| compound | symmetry | case | functional | result |
|---|---|---|---|---|
| alpha-Co2Si | - | Pd_Co (site 2 of 2), on 1 of 16 sublattice sites | r²SCAN | lattice constant a 4.889 Å; lattice parameter b 3.728 Å; c-axis lattice parameter 7.037 Å; ⟨d⟩ from the doped site to its 13 NNs 2.579 Å; change in average atomic volume 2.409 % |
| Mn4FeNi15 | P4/mmm | Al substituting for Ni (site 1 of 6), 3.33% Al | GGA-PBEsol | lattice constant a 3.518 Å; c-axis lattice parameter 17.47 Å; ⟨d⟩ from the doped site to its 12 NNs 2.479 Å; change in average atomic volume 0.618 % |
| In2NiY6 | P-62m | Lu_Y (14-fold site), on 1 of 18 sublattice sites | r²SCAN | lattice constant a 8.742 Å; c-axis lattice parameter 3.752 Å; ⟨d⟩ from the doped site to its 2 NNs 2.697 Å; change in average atomic volume -0.471 % |
| Pt3HfSe8 | - | Fe_Pt (site 2 of 2) in a sheet, on 1 of 9 sublattice sites | GGA-PBEsol | lattice constant a 3.678 Å; lattice parameter b 12.28 Å; distance between the outermost atomic planes 3.245 Å; ⟨d⟩ from the doped site to its 6 NNs 2.396 Å; relative variation of the area per atom -1.757 % |
| Hf5Te4 | I4/m | La substituting for Hf (12-fold site), 1 in 15 | r²SCAN | lattice constant a 10.87 Å; c-axis lattice parameter 3.758 Å; ⟨d⟩ from the doped site to its 12 NNs 3.195 Å; change in average atomic volume 1.987 % |
| thortveitite (Sc2Si2O7) | - | Sb_Sc, 12.5% Sb doping | HSE | lattice constant a 6.567 Å; lattice parameter b 8.548 Å; c-axis lattice parameter 4.672 Å; ⟨d⟩ from the doped site to its 6 NNs 2.287 Å; change in average atomic volume 1.401 % |
| Sn3Sb2As | I4/mmm | - | r²SCAN | lattice constant a 4.261 Å; c-axis lattice parameter 18.01 Å; density ρ 6.849 g/cm3; mean nearest-neighbor separation 2.930 Å; minimum nearest-neighbour distance 2.843 Å |
| Ba3Ca | C2/m | Hf substituting for Ca, 1 in 8 | r²SCAN | lattice constant a 8.492 Å; lattice parameter b 8.492 Å; c-axis lattice parameter 13.49 Å; ⟨d⟩ from the doped site to its 12 NNs 4.098 Å; change in average atomic volume -4.496 % |
| InNbO4 | P2/c | Na substituting for In, 1 in 4 | r²SCAN | lattice constant a 4.883 Å; lattice parameter b 5.893 Å; c-axis lattice parameter 5.197 Å; ⟨d⟩ from the doped site to its 6 NNs 2.299 Å; change in average atomic volume 2.995 % |
| MgSc4Ir2Cu | R-3m | - | r²SCAN | lattice constant a 4.629 Å; c-axis lattice parameter 22.78 Å |
| InCuPd6 | P4/mmm | Ag_Pd (next to 2 Cu, 2 In and 8 Pd), on 1 of 24 sublattice sites | r²SCAN | lattice constant a 3.938 Å; c-axis lattice parameter 7.802 Å; ⟨d⟩ from the doped site to its 12 NNs 2.791 Å; change in average atomic volume 0.500 % |
| Ag3AsS4 | Pmn21 | Ge_Ag (site 1 of 2), on 1 of 12 sublattice sites | r²SCAN | lattice constant a 8.058 Å; lattice parameter b 6.777 Å; c-axis lattice parameter 6.590 Å; ⟨d⟩ from the doped site to its 4 NNs 2.499 Å; change in average atomic volume -0.643 % |